[r2SCAN+rVV10] monoclinic Li₄HgCdSn₂S₈ (Pm): net magnetic moment = 0.00 μB per atom